compound  space group  case  functional  remark  result  observed
Pd$_{5}$Se$_{2}$  P-1  S$_\text{Se}$ defect, site fraction 1/8  r2SCAN  -  density of states within about 0.4 eV of the Fermi energy 0.589 states/eV per atom  -
Y$_{3}$Zn$_{9}$Al$_{2}$  C2/m  Cd$_\text{Al}$ defect, site fraction 1/4  r2SCAN  -  energy of substitution 0.40 eV  -
Ti$_{5}$Co$_{3}$Al$_{2}$  P4/mmm  (1 1 0) facet, 4.0 Å thick film  PBEsol+DMFT  -  largest screened d-shell local moment in the paramagnetic phase 0.667 μ_B; max. d-shell μ$_{inst}$ 1.742 μ_B; quasi-particle mass in units of the bare band mass 1.420  -
NpCu$_{2}$Ge$_{2}$  I4/mmm  (1 0 0) facet, 6.0 Å thick film  LDA  -  density of states within about 0.2 eV of the Fermi energy 2.289 states/eV per atom; electron spin polarization in an energy window around E$_{F}$ 78.68 %; maximum site-projected spin moment 3.865 μ_B  -
Al2AsSb  R-3m  neutral H interstitial, 28-atom cell, from the pure elements  GAM  doubtful: it includes the strain energy of another functional's geometry  formation energy E$_{f}$ 0.97 eV  -
CaAg$_{4}$ZnGa$_{2}$  R-3m  (10-10) facet, 6.4 Å thick film  PBEsol  -  average nearest-neighbor distance 2.665 Å; vertical distance between the film's topmost and bottommost nuclei 6.155 Å; closest atom–atom distance 2.492 Å  -
CdZn$_{2}$S$_{3}$  Imm2  (1 0 0) facet, 9.7 Å thick film  HSE06  -  average nearest-neighbor distance 2.338 Å; vertical distance between the film's topmost and bottommost nuclei 8.262 Å; closest atom–atom distance 2.263 Å  -
cotunnite HfO2  Pnma  -  vdW-DF-cx  -  calculated max. energy gap near E$_{F}$ 3.339 eV; calculated energy gap between occupied and unoccupied states 3.339 eV  HfO2 (amorphous): band gap 5.7 eV (electron energy loss spectroscopy)
CaMgO$_{6}$  C2  -  PBEsol  -  formation energy referenced to the Aea2 phases of CaO$_{3}$ and MgO$_{3}$ -13.08 meV per atom  -
ZrHg  P4/mmm  -  LDA  -  density of states within about 0.4 eV of the Fermi energy 0.908 states/eV per atom  -
SrNiGe3  I4mm  Fe substituting for Ni, 1 in 5  rVV10  -  density of states within about 0.4 eV of the Fermi energy 0.389 states/eV per atom  -
Zr2Pd4ZnAl  P-3m1  (10-10) surface, 11.1 Å film  HSE06  -  WF 3.76 eV  -
potassium azide  R-3m  (11-20) facet, 8.3 Å thick film  r2SCAN  -  calculated electronic band gap 4.40 eV  -
IrPt$_{3}$Sb$_{8}$  R-3  (0001) facet, 7.5 Å thick film  HSE06  doubtful: it includes the strain energy of another functional's geometry  surface energy γ 1.19 J/m²  -
GaAl2PSb2  P1  neutral Al vacancy (site 4 of 4), 24-atom cell, from the pure elements  WC  doubtful: it includes the strain energy of another functional's geometry  formation energy E$_{f}$ 2.70 eV  -
GaGeS  C2/m  -  PET-OMat-S+D3(BJ) (machine-learned potential)  -  average volume per atom 22.3 A^3/atom  -
perovskite Ti$_{3}$AlC  -  Ta$_\text{Ti}$ defect, site fraction 1/24  r2SCAN+D3(BJ)-ATM+SOC  -  energy of substitution 0.74 eV  -
Sn$_{3}$Ge$_{2}$  C2  V$_\text{Ge}$ (q = 0) defect (site 2 of 4), supercell size: 30 atoms, chemical potential limit: Ge-rich  r2SCAN  -  formation energy E$_{f}$ 1.88 eV  -
Mg2CuInS4  I-42m  (100) surface, 8.4 Å film  r2SCAN  -  surface energy γ 1.24 J/m²  -
HfTiN$_{2}$O  I4mm  Zr$_\text{Ti}$ defect, site fraction 1/5  HSE06  -  calculated max. energy gap near E$_{F}$ 2.273 eV; calculated energy gap between occupied and unoccupied states 2.273 eV  -
kotulskite (palladium monotelluride)  -  (10-10) facet, 3.6 Å thick film  r2SCAN+rVV10  -  WF 4.85 eV  -
Tl$_{2}$ZnF$_{4}$  I4/mmm  (0 0 1) facet, 20.7 Å thick film  HLE16  -  valence band maximum below the vacuum level 7.43 eV  -
Ta$_{2}$SnO$_{6}$  C2/m  (1 1 0) facet, 10.6 Å thick film  HISS  -  conduction band minimum below the vacuum level 4.05 eV  -
Sc$_{3}$ZrCo$_{8}$  R3m  Cd$_\text{Sc}$ defect (next to 12 Co, 1 Sc and 3 Zr), site fraction 1/9  SevenNet-l3i5 (machine-learned potential)  -  energy of substitution 0.83 eV  -
SrRh$_{2}$Zn$_{2}$  I4/mmm  Zn$_\text{Rh}$ (q = 0) defect (4-fold site), simulation box of 30 atoms  r2SCAN  -  average nearest-neighbor outward relaxation at the defect site 0.052 Å; displacement d$_{max}$ of the most displaced host atom 0.162 Å  -
Cs4RbKSb2  #187  neutral K antisite on the Rb site, periodic cell with 32 atoms  PBEsol  -  calculated energy gap between occupied and unoccupied states 0.197 eV  -
CsCl-type iron monoaluminide  -  Pt$_\text{Fe}$ defect, doped with 25% platinum  AM05  -  density of states within about 0.4 eV of the Fermi energy 0.860 states/eV per atom; electron spin polarization in an energy window around E$_{F}$ -38.95 %; total magnetic moment per cell 1.108 μ_B; maximum site-projected spin moment 0.408 μ_B  -
WAlO$_{4}$  Cmmm  -  HISS  doubtful: the average over energy may be far from the value at the Fermi level itself, and can even change the other way  density of states within about 0.4 eV of the Fermi energy 0.050 states/eV per atom  -
Mg$_{3}$Zn$_{2}$  C2/m  -  r2SCAN+SOC  -  density of states within about 0.4 eV of the Fermi energy 0.279 states/eV per atom  -
EuIn$_{2}$  Imma  -  PBEsol  -  net magnetic moment μ 2.38 μB per atom  -
YScO$_{2}$  R-3m  vanadium atom occupying a Sc lattice site, site fraction 1/7  r2SCAN  doubtful  energy of substitution 2.06 eV  -
Zr6Ru2LiZn3  I4mm  -  PET-OMAD-S (machine-learned potential)  -  average volume per atom 17.5 A^3/atom  -